Computed values

cubic hafnium disulfide (HfS2) (Fd-3m), (111) in-plane biaxial strain of +2%, no out-of-plane cell relaxation by PET-MAD-S 1.6+D3(BJ) (machine-learned potential) -> energy relative to the unstrained cell 6.746 meV/atom, mean in-plane stress, positive in tension 2.294 GPa
trigonal NaLiFe4O6 (P-3m1) by DFT (LDA) -> density of states within about 0.4 eV of the Fermi level 0.629 states/eV per atom, spin polarisation near the Fermi level -48.97 %, largest spin moment on one atom 3.572 μB
orthorhombic ZrTiC2 (Pmmn) by optB88-vdW -> density of states within about 0.2 eV of the Fermi level 0.168 states/eV per atom
chalcopyrite cadmium germanium phosphide (I-42d) by DFT (PBE) -> electron effective mass 0.08 electron masses
CdAg (Pm-3m) by DFT (r2SCAN) -> density of states within about 0.2 eV of the Fermi level 0.245 states/eV per atom, mean Fermi velocity 15.12 10⁵ m/s, shear modulus (Hill average) 20.72 GPa, Young's modulus (Hill average) 57.63 GPa, elastic constant C11 93.04 GPa, elastic constant C12 85.48 GPa
rock salt zinc oxide, (110) in-plane biaxial strain of -3%, no out-of-plane cell relaxation by DFT (PBEsol) -> energy relative to the unstrained cell 27.74 meV/atom, mean in-plane stress, positive in tension -14.86 GPa
rhombohedral PbVN2 (R-3m), at a pressure of 8 GPa by DFT (PBEsol) -> mean Fermi velocity 4.182 10⁵ m/s
CdPb5O6, sheet, -0.5% uniaxial strain in its plane, at right angles to a shortest lattice vector by DFT (PBEsol) -> electron affinity 2.28 eV
tetragonal CsPbBrCl2 (P4/mmm) by DFT (PBEsol) -> volume 37.1 Å³ per atom
orthorhombic TaRu3C4 (Cmmm) by TPSS -> density of states within about 0.2 eV of the Fermi level 0.624 states/eV per atom
orthorhombic Zr2V3W4Mo (Cmm2), uniaxial ε_[010] = +3%, ε⊥ = 0 by DFT (PBEsol) -> density of states within about 0.2 eV of the Fermi level 0.963 states/eV per atom, energy relative to the unstrained cell 12.96 meV/atom, uniaxial stress, positive in tension 8.826 GPa
BaAl4 (I4/mmm), at 2 GPa by PET-OMat-S (machine-learned potential) (remark: without LO-TO splitting) -> highest zone-center phonon 329 cm⁻¹
Ge7Se6Te (C2/m), at 4.5 GPa by LAK -> volume 22.8 Å³ per atom
orthorhombic Al4P3Bi (Amm2) by DFT (PBE) -> bulk modulus 66 GPa
tetragonal K2CuCl4 (P4/mmm) by DFT (PBEsol) (remark: not the ground state) -> largest spin moment on one atom 0.467 μB
tetragonal titanium orthosilicate (TiSiO4) (I-4) by MS2 (remark: doubtful) -> hole mass (harmonic mean over directions) 1.675 m_e
trigonal Al3PAsSb (P3m1), at a pressure of 4 GPa by DFT (PBE) -> computed band gap 0.38 eV
3R-La2Ni7, (0001)-plane biaxial strain: -1% by PET-MAD-S 1.6 (machine-learned potential) -> energy relative to the unstrained cell 2.033 meV/atom, mean in-plane stress, positive in tension -2.261 GPa
shandite-type Co3In2S2 by rSCAN -> density of states within about 0.2 eV of the Fermi level 0.646 states/eV per atom
monoclinic RuPdIr2Ge4 (Pm) by SevenNet-0 (machine-learned potential) (remark: doubtful: it relaxed to a cell whose proportions differ from the given one's by over 8%; without LO-TO splitting) -> highest zone-center phonon 214 cm⁻¹
silicon-XII, +0.5% [0001] uniaxial strain by DFT (PBE) (remark: without LO-TO splitting) -> highest zone-center phonon 469 cm⁻¹; vs observed: unstrained Si (Fd-3m): highest zone-centre phonon 523 cm⁻¹ (298 K, Raman scattering)
trigonal Hg2SnF6 (P-31m) by DFT (PBE) (remark: without LO-TO splitting) -> highest zone-center phonon 297 cm⁻¹
orthorhombic MgZnO2 (Pmn21) by r²SCAN+rVV10 -> volume 11.7 Å³ per atom
monoclinic LiO8 (C2/m) by rev-vdW-DF2 -> computed band gap 0.00 eV